compound; space group; case; theory; remark; result
HfTiN₂; P-6m2; -; AM05; doubtful; mean Fermi velocity 4.655 10⁵ m/s
Ca₂NH; P-3m1; with the lattice vectors of Ca₂NF; HSE; -; theoretical smallest direct gap 2.763 eV
Sc5InN6; C2/m; -; MACE-MPA-0+D3(BJ) (machine-learned potential); without LO-TO splitting; highest zone-center phonon 648 cm⁻¹
CoCrGe₂; P2₁; -2% strain applied along the [001] axis; PET-OMat-S (machine-learned potential); -; volume 13.1 Å³ per atom
BaZr₃O₆; R32; at p = 10 GPa; GGA-PBEsol; -; change in volume -5.846 %
fluorite-type CoSi₂; -; (111) biaxial strain, ε = -0.5%; SevenNet-l3i5 (machine-learned potential); -; lowest optical phonon at the zone centre (negative if imaginary) 287.7 cm⁻¹
RuNi₃Si₈; C2/m; at p = 4.5 GPa; PET-OMat-S (machine-learned potential); -; volume 13.4 Å³ per atom
Mo₂SSe₃; Pmn2₁; (001) biaxial strain, ε = -1.6%; r2SCAN+D3(BJ); -; "hole mass (harmonic mean over directions) 0.977 m_e; energy relative to the unstrained cell 8.190 meV/atom; mean in-plane stress, positive in tension -4.077 GPa"